According to rMS-RPBEl, a neutral Pt-site vacancy (V_Pt) (site 1 of 4) in orthorhombic ordered PtGe0.5Si0.5 (space group #26) (32-atom supercell) has a near-Fermi-level density of states (DOS, window half-width ≈ 0.4 eV) of 0.266 states/eV per atom. At the HSEsol level, Sb on the Nb site (Sb_Nb) (site 2 of 2) in trigonal HfNb2V3N6 (space group #156) (sublattice concentration 1/8) shows a near-Fermi-level density of states (DOS, window half-width ≈ 0.4 eV) of 0.228 states/eV per atom. At the DFT (LDA) level, a neutral Mg-on-La antisite (site 5 of 5) in MgLa14Bi (space group P4/mmm) (32-atom cell) (remark: doubtful: the cells may differ in a second way, such as a distortion that only some of them made, so their differences needn't come from the stated change) shows a near-Fermi-level density of states (DOS, window half-width ≈ 0.4 eV) of 1.285 states/eV per atom. According to DFT-PBEsol, rhombohedral CsTcCl6 (space group #166) (remark: doubtful: the average over energy may be far from the value at the Fermi level itself, and can even change the other way) has a near-Fermi-level density of states (DOS, window half-width ≈ 0.4 eV) of 0.866 states/eV per atom. According to DFT-r2SCAN, a neutral Rh-site vacancy (V_Rh) (11-fold site) in hexagonal ScRh6As4 (space group #187) (33-atom supercell) has a near-Fermi-level density of states (DOS, window half-width ≈ 0.4 eV) of 0.494 states/eV per atom. According to DFT-r2SCAN, cubic NiPd3Al4Pb4 (space group #215) has a near-Fermi-level density of states (DOS, window half-width ≈ 0.4 eV) of 0.317 states/eV per atom and an alloy formation enthalpy from the F-43m parent compounds NiAlPb and PdAlPb of 0.850 meV atom⁻¹. At the r2SCAN+SOC level, tetragonal TaWMo5 (space group #107) shows a near-Fermi-level density of states (DOS, window half-width ≈ 0.4 eV) of 0.447 states/eV per atom. At the DFT-r2SCAN level, a neutral Y-site vacancy (V_Y) in trigonal Mg3Y3PtPd2 (space group #157) (54-atom supercell) shows a near-Fermi-level density of states (DOS, window half-width ≈ 0.4 eV) of 0.645 states/eV per atom. According to r2SCAN+SOC, a neutral Ti antisite on the W site (Ti_W) in rhombohedral Nb2WTiC4 (space group #160) (32-atom supercell) has a near-Fermi-level density of states (DOS, window half-width ≈ 0.4 eV) of 0.310 states/eV per atom. According to r2SCAN+SOC, a neutral Sn vacancy in ZrPdSn (space group P63/mmc) (36-atom cell) has a near-Fermi-level density of states (DOS, window half-width ≈ 0.4 eV) of 0.489 states/eV per atom. At the mBEEF level, Mn5Si3-type Ti5Si3 shows a near-Fermi-level density of states (DOS, window half-width ≈ 0.4 eV) of 0.641 states/eV per atom. At the DFT-r2SCAN level, La on the Sc site (La_Sc) (13-fold site) in tetragonal Sc5P4O (space group #79) (sublattice concentration 1/15) shows a near-Fermi-level density of states (DOS, window half-width ≈ 0.4 eV) of 0.226 states/eV per atom.